compound	system	functional	remark	result
hydrolytic Si–O cleavage facilitated by aqueous F⁻ in a Si(OSiH3)2F-OSiH3 cluster representing SiO2	associative attack at 1 molar etchant, with 3 more water molecules included explicitly	LC-ωPBE-D3(BJ)/SMD//B3LYP-D4	this method missed its lab check	Gibbs energy of the third intermediate relative to the separated reactants (adduct, 25 °C) 54.4 kJ/mol
the aqueous cleavage of the Hf-N bond of Hf(NH2)3-NHHf(NH2)3 (a cluster model of a nitrogen-rich nitride of Hf) by HF2⁻	3 further explicit waters, etchant at 1 mol/L, a path on which the metal first binds the new group	ωB97M-V/C-PCM//B3LYP-D4	this method missed its lab check; includes the metal's uptake of water; the metal may hold too few waters; forms with a further bridge, which can be much lower, were left out	Gibbs energy of the third intermediate relative to the separated reactants (with the bond whole and a new group other than water on the metal, 25 °C) -404.0 kJ/mol; Gibbs energy of the fourth transition state relative to the separated reactants (H transfer, 25 °C) -352.5 kJ/mol; Gibbs energy of the fourth intermediate relative to the separated reactants (with the bond whole and a new group other than water on the metal, 25 °C) -403.3 kJ/mol; Gibbs energy of the fifth transition state relative to the separated reactants (Hf-N breaks, 25 °C) -352.4 kJ/mol